First-principles data

At the LDA level, Pd3In in Pm-3m (+0.75% biaxial strain in the (111) plane) (remark: without LO-TO splitting) shows a top zone-centre optical mode of 210 cm-1.